When a neutral Al atom on Si's site in H-covered (0001) face of 4H-SiC (surface supercell of 0.98 nm²) is calculated with r2SCAN+rVV10, the mean length of the Al atom's bonds to the host (in the top atomic layer) is 2.01 Å, the mean length of the Al atom's bonds to the host (in the third atomic layer) is 1.99 Å, the mean length of the Al atom's bonds to the host (in the fifth atomic layer) is 1.98 Å and the mean length of the Al atom's bonds to the host (in the top atomic layer, without that site's H) is 2.40 Å.
When the reaction Al (adatom) + Si (top layer) → Al (top layer) + Si (adatom) (incorporation of an adatom) on clean Si(001)-2×1, strained by +3.0% in its plane (2.51 nm² cell) is calculated with r2SCAN+rVV10 (remark: a bare dimer is flat rather than buckled in some state; includes a rearrangement of the surface; on this stretched face a flat dimer may be lower), the mean length of the Al atom's bonds to the host (as an adatom) is 2.55 Å.